DFT results

the reaction Cu(cod)* → Cu* + cod* on Al-terminated θ-CuAl2(001), cod: 1,5-cyclooctadiene by harmonic transition-state theory on RPBE//rev-vdW-DF2 (remark: the saddle has no imaginary mode on a rigid slab; the surface itself rearranges) → lg(k_fwd/s⁻¹) at 200 °C 7.0, lg(k_fwd/s⁻¹) at 300 °C 8.0, lg(k_fwd/s⁻¹) at 400 °C 8.8
reaction Ru(C2H5)Cp(CO)2* → Ru(C2H4)Cp(CO)2* + H* on Ru(10-15) by harmonic transition-state theory on optB88-vdW//rev-vdW-DF2 (remark: the same calculation in rev-vdW-DF2 missed its lab check on barriers) → lg(k_fwd/s⁻¹) at 200 °C 0.5, lg(k_fwd/s⁻¹) at 300 °C 2.6, lg(k_fwd/s⁻¹) at 400 °C 4.0, log₁₀(k_−1/s⁻¹), reverse step, per site with θ = 1 for each reacting adsorbate, T = 300 °C -10.3, log10 of the reactive sticking probability at 300 °C 0.0